DFT results

- CrAgSe2 (R3m): r2SCAN electron DOS effective mass 1.7 m0, 300 K effective density of conduction-band states N_C 5.6e+19 per cm³, energy difference from the first conduction band to the next with the same spin 0.81 eV, hole effective mass 0.99 m0, valence-band density-of-states effective mass 1.4 m0, N_v at 300 K 4.3e+19 per cm³
- C18H26N4NiO4 (P-1): r2SCAN+rVV10 electron DOS effective mass 15 m0, 300 K effective density of conduction-band states N_C 1.5e+21 per cm³, energy difference from the first conduction band to the next with the same spin 0.31 eV, E_CBM(opposite spin) − E_CBM 0.33 eV, hole effective mass 33 m0, valence-band density-of-states effective mass 8.9 m0
- CsNO2 (P3121): r2SCAN electron DOS effective mass 12 m0, 300 K effective density of conduction-band states N_C 1e+21 per cm³, energy distance from the lowest conduction band to the next 0.06 eV, hole effective mass 5.4 m0, valence-band density-of-states effective mass 5.4 m0, N_v at 300 K 3.1e+20 per cm³
- alpha-K2Te2: r2SCAN+rVV10 electron DOS effective mass 1.2 m0, 300 K effective density of conduction-band states N_C 3.3e+19 per cm³, energy distance from the lowest conduction band to the next 0.02 eV, hole effective mass 1.2 m0, valence-band density-of-states effective mass 2.1 m0, N_v at 300 K 7.6e+19 per cm³
- Al2MgB28 (Cm): r2SCAN electron DOS effective mass 1.8 m0, 300 K effective density of conduction-band states N_C 5.9e+19 per cm³, energy distance from the lowest conduction band to the next 1.13 eV, hole effective mass 0.83 m0, valence-band density-of-states effective mass 1.5 m0, N_v at 300 K 4.5e+19 per cm³
- Ta2CuLaO7Br (P4/mmm): r2SCAN electron DOS effective mass 2.4 m0, 300 K effective density of conduction-band states N_C 9.1e+19 per cm³, energy difference from the first conduction band to the next with the same spin 2.62 eV, hole effective mass 0.81 m0, valence-band density-of-states effective mass 2.4 m0, N_v at 300 K 9.5e+19 per cm³
- ordered Zr0.5Ti0.5IrAs (Pm): r2SCAN electron DOS effective mass 0.19 m0, 300 K effective density of conduction-band states N_C 2.1e+18 per cm³, energy distance from the lowest conduction band to the next 0.47 eV, hole effective mass 0.65 m0, valence-band density-of-states effective mass 2.1 m0, N_v at 300 K 7.7e+19 per cm³
- GaMnSm3S7 (P63): r2SCAN electron DOS effective mass 3.4 m0, 300 K effective density of conduction-band states N_C 1.6e+20 per cm³, energy difference from the first conduction band to the next with the same spin 0.01 eV, hole effective mass 2.3 m0, valence-band density-of-states effective mass 3.8 m0, N_v at 300 K 1.8e+20 per cm³
- MnCu3Li3O8 (R-3m): r2SCAN electron DOS effective mass 4.0 m0, 300 K effective density of conduction-band states N_C 2e+20 per cm³, energy difference from the first conduction band to the next with the same spin 0.12 eV, hole effective mass 3.4 m0, valence-band density-of-states effective mass 7.7 m0, N_v at 300 K 5.4e+20 per cm³
- C24H35I2NO5 (P1): r2SCAN+rVV10 electron DOS effective mass 12 m0, 300 K effective density of conduction-band states N_C 1e+21 per cm³, energy distance from the lowest conduction band to the next 0.05 eV, hole effective mass 36 m0, valence-band density-of-states effective mass 11 m0, N_v at 300 K 8.6e+20 per cm³
- FrBa2Ni2F9 (R3m): r2SCAN+U electron DOS effective mass 12 m0, 300 K effective density of conduction-band states N_C 1e+21 per cm³, energy difference from the first conduction band to the next with the same spin 0.04 eV, E_CBM(opposite spin) − E_CBM 0.06 eV, hole effective mass 5.2 m0, valence-band density-of-states effective mass 4.9 m0
- HoTbNCl3 (C2/m): r2SCAN+rVV10 electron DOS effective mass 1.6 m0, 300 K effective density of conduction-band states N_C 4.9e+19 per cm³, energy distance from the lowest conduction band to the next 1.44 eV, hole effective mass 2.3 m0, valence-band density-of-states effective mass 8.0 m0, N_v at 300 K 5.6e+20 per cm³
- ScMgNaBr6 (P-31c): r2SCAN+rVV10 electron DOS effective mass 20 m0, 300 K effective density of conduction-band states N_C 2.2e+21 per cm³, energy distance from the lowest conduction band to the next 0.00 eV, hole effective mass 2.5 m0, valence-band density-of-states effective mass 7.1 m0, N_v at 300 K 4.7e+20 per cm³
- Cu3Sc2Se6O18 (P21/c): r2SCAN electron DOS effective mass 13 m0, 300 K effective density of conduction-band states N_C 1.1e+21 per cm³, energy difference from the first conduction band to the next with the same spin 0.00 eV, hole effective mass 23 m0, valence-band density-of-states effective mass 11 m0, N_v at 300 K 9.6e+20 per cm³
- ordered Rb0.5K0.5BBr4 (R-3): r2SCAN+rVV10 electron DOS effective mass 1.4 m0, 300 K effective density of conduction-band states N_C 4e+19 per cm³, energy distance from the lowest conduction band to the next 0.07 eV, hole effective mass 4.8 m0, valence-band density-of-states effective mass 6.8 m0, N_v at 300 K 4.4e+20 per cm³
- TcNa3O5 (P3121): r2SCAN electron DOS effective mass 11 m0, 300 K effective density of conduction-band states N_C 9e+20 per cm³, energy distance from the lowest conduction band to the next 0.03 eV, hole effective mass 26 m0, valence-band density-of-states effective mass 29 m0, N_v at 300 K 3.9e+21 per cm³
- ZnC8O4F4·4H2O (P-1): r2SCAN+rVV10 electron DOS effective mass 5.7 m0, 300 K effective density of conduction-band states N_C 3.4e+20 per cm³, energy distance from the lowest conduction band to the next 1.42 eV, hole effective mass 15 m0, valence-band density-of-states effective mass 11 m0, N_v at 300 K 9.4e+20 per cm³
- MgNb2O4 (Pbcm): r2SCAN electron DOS effective mass 2.2 m0, 300 K effective density of conduction-band states N_C 8.1e+19 per cm³, energy distance from the lowest conduction band to the next 0.00 eV, hole effective mass 0.75 m0, valence-band density-of-states effective mass 0.74 m0, N_v at 300 K 1.6e+19 per cm³
- ZnLi2SiSe4 (Pc): r2SCAN electron DOS effective mass 2.6 m0, 300 K effective density of conduction-band states N_C 1.1e+20 per cm³, energy distance from the lowest conduction band to the next 0.00 eV, hole effective mass 1.2 m0, valence-band density-of-states effective mass 1.7 m0, N_v at 300 K 5.8e+19 per cm³
- Rb2ZnCl2F2 (I4/mmm): r2SCAN electron DOS effective mass 0.51 m0, 300 K effective density of conduction-band states N_C 9e+18 per cm³, energy distance from the lowest conduction band to the next 2.97 eV, hole effective mass 4.2 m0, valence-band density-of-states effective mass 6.3 m0, N_v at 300 K 4e+20 per cm³
- A-type Eu2O3: r2SCAN electron DOS effective mass 11 m0, 300 K effective density of conduction-band states N_C 8.9e+20 per cm³, energy difference from the first conduction band to the next with the same spin 0.29 eV, E_CBM(opposite spin) − E_CBM 3.65 eV, hole effective mass 2.8 m0, valence-band density-of-states effective mass 4.6 m0
- NaCaSiO4H (P21): r2SCAN electron DOS effective mass 0.47 m0, 300 K effective density of conduction-band states N_C 8.2e+18 per cm³, energy distance from the lowest conduction band to the next 2.07 eV, hole effective mass 6.1 m0, valence-band density-of-states effective mass 8.9 m0, N_v at 300 K 6.6e+20 per cm³
- NaAg3S2 (Fd-3m): r2SCAN electron DOS effective mass 0.28 m0, 300 K effective density of conduction-band states N_C 3.7e+18 per cm³, energy distance from the lowest conduction band to the next 0.77 eV, hole effective mass 1.4 m0, valence-band density-of-states effective mass 3.1 m0, N_v at 300 K 1.3e+20 per cm³
- MgRuSbO6 (P42nm): r2SCAN electron DOS effective mass 2.2 m0, 300 K effective density of conduction-band states N_C 8e+19 per cm³, energy difference from the first conduction band to the next with the same spin 0.27 eV, hole effective mass 5.1 m0, valence-band density-of-states effective mass 9.1 m0, N_v at 300 K 6.9e+20 per cm³